With hybrid DFT (HSE06), we obtain for Al₄Ge₃O₁₂ (space group C2/m) a calculated Eg of 4.84 eV.

With hybrid DFT (HSE06), we obtain for Ag₅KSi₃O₉ (space group P2₁2₁2₁) a calculated direct band gap of 2.80 eV.

Calculations on InHg₂LiS₄ (space group I4̄2m) with hybrid DFT (HSE06) yield a net magnetization of 0.00 Bohr magnetons per atom.

With DFT-PBEsol, we obtain for Tc₅W₂Ge₂ (space group I4/mmm) a heat of formation of -0.09 eV per atom.

With a calculation of effective masses (r2SCAN on HSE06's structure, without spin-orbit coupling), we obtain for Mg₂Bi₄NaO₄F₉ (space group Cmc2₁) a magnitude of the exchange splitting of the conduction band edge of 0.00 eV, a splitting between the lowest and next conduction bands at the conduction band minimum of 0.34 eV, a smallest energy separation to the next band among states near the valence band maximum of 0.03 eV, a hole effective mass in the lightest direction of 5.53 m_0, an energy separation between the VBM and the opposite-spin valence band edge of 0.00 eV and a VB1–VB2 splitting at the VBM of 0.11 eV.

Calculations on PdNi₆ (space group R3̄) with DFT-PBEsol yield an e-ph-limited resistivity at room temperature, minimised over current direction of 2.45 uOhm cm, a mean spin polarization of the phonon-limited electrical conductivity of 78 %, an unsigned mean current spin polarisation with phonon scattering alone of 78 % and a maximum spin polarization of the phonon-limited current over all directions of 79 %.

With B3LYP, we obtain for HfPb₂O₄ (space group Pbam) (remark: without LO-TO splitting) a highest optical phonon frequency at Γ of 643 cm⁻¹.

Calculations on BiW₈Ti (space group P4/nmm) with DFT (r2SCAN) yield a heat of formation of -0.02 eV per atom.

Calculations on Y₄Ba₃O₉ (space group R3) with DFT (r2SCAN) yield a shear modulus μ of 50 GPa and an elastic modulus (E) of 129 GPa.

Calculations on Al₂MgB₂ (space group P3̄m1) with r2SCAN+rVV10 yield a crystal density of 2.47 g/cm³, an energy relative to competing phases of 298 meV per atom, a cohesive energy of 4.20 eV per atom and a density of states at the Fermi level of 0.45 per eV per atom.

Calculations on V₂BrClF₄ (space group P2/m) with r2SCAN+U+rVV10 yield a volume of 19.5 Å^3/atom.

Calculations on CrY₂N₃ (space group Immm) with DFT-PBEsol yield a shear modulus μ of 121 GPa and an elastic modulus (E) of 299 GPa.

With r2SCANh, we obtain for Ca₅Ge₄Te₉ (space group P3̄m1) a heat of formation of -1.02 eV per atom.

Calculations on Mg9Be6O4N7F (space group P1) with hybrid DFT (HSE06) yield a calculated Eg of 4.86 eV.

Experimentally, CoF2 (P42/mnm) has a bulk modulus of 102 GPa. Calculations on PdF2-type CoF₂ with DFT (r2SCAN) yield a bulk elastic modulus of 131 GPa.

With hybrid DFT (HSE06), we obtain for Mo₂KO₄ (space group P1̄) a calculated Eg of 1.28 eV.

With DFT (r2SCAN), we obtain for the (110) surface of NbFeO₄ (space group P4̄2₁m) an E_vac − E_VBM of 7.18 eV.

Calculations on hexagonal GaYO₃ (space group P6₃cm) with DFT (r2SCAN) yield a net magnetization of 0.00 Bohr magnetons per atom.

Calculations on PaB₁₂ (space group Fm3̄m) with DFT (r2SCAN) yield a heat of formation of -0.30 eV per atom.

With DFT (r2SCAN), we obtain for the (210) surface of Al₃Ga₂P₃Se₃ (space group Pmc2₁) (remark: perhaps lowered by a distortion) a γ_surf of 0.61 J/m2.

With DFT (r2SCAN), we obtain for ordered Sn₂SiTe₀.₂₅Se₁.₂₅S₂.₅ (space group P1) a net magnetization of 0.00 Bohr magnetons per atom.

With Boltzmann equation in PET-MAD, on a structure that the potential relaxed and DFT didn't, we obtain for La₂O₃ (space group P3̄m1) (temperature: 300) an off-diagonal fraction κOD/κL at room temperature (phonon Boltzmann transport, MLFF) of 10.19 %, a fraction of the scattering of heat-carrying phonons arising from four-phonon (4ph) processes at room temperature in a Boltzmann transport calculation with a machine learning interatomic potential (MLIP) of 17.9 %, a phonon mean free path at 50% cumulative lattice thermal conductivity at room temperature (BTE, machine-learning potential) of 4.8 nm, a κ_lat (a axis, 300 K, MLIP-BTE) of 3.23 W m-1 K-1, a MLIP-based phonon thermal conductivity in the b direction at room temperature from Boltzmann transport theory of 3.23 W m-1 K-1 and a κph ∥ c (300 K, BTE, ML potential) of 2.61 W m-1 K-1.

With r2SCAN+rVV10, we obtain for Ni₃Mg₂Ge (space group R3̄m) a net magnetization of 0.00 Bohr magnetons per atom.

With DFT (r2SCAN), we obtain for Au₅PdK₄ (space group C2/m) a net magnetization of 0.00 Bohr magnetons per atom.

With r2SCAN with the gap of HSE06, with independent particles, we obtain for Ta₂Gd₂O₅N₂ (space group I4₁22) an extinction coefficient κ of the film at a wavelength of 193 nm of 1.06 and a refractive index n of the film at 193 nm of 2.35.

With r2SCAN+U, we obtain for Cu₂Y₂O₅ (space group Pnma) a mean free path at which the normalized cumulative κph reaches 0.5 at room temperature in r²SCAN+U BTE calculations of 76.4 nm and a relative weight of four-phonon processes in the scattering of heat-conducting phonons at room temperature (r2SCAN+U Boltzmann transport) of 5.0 %.

With hybrid DFT (HSE06), we obtain for Al32O47 (space group P1) a calculated Eg of 4.87 eV.

When Cu2S (P21/c) is measured, the band gap is 1.2 eV (p-type). With HSE06+D3, we obtain for Cu₂S (space group P3̄m1) a calculated Eg of 0.00 eV.

With DFT (r2SCAN), we obtain for Al₂Ga₂Ru₄Si₃ (space group Pcca) a volume of 13.9 Å^3/atom.

With DFT (r2SCAN), we obtain for Cu₃Pd₂ (space group P4/m) a calculated Eg of 0.00 eV.

Calculations on Zn₃Fe (space group P6₃/mmc) with DFT (r2SCAN) yield a bulk elastic modulus of 113 GPa.

Calculations on Ga₃RhRu₃Nb (space group R3̄m) with DFT-PBEsol yield a volume of 13.9 Å^3/atom.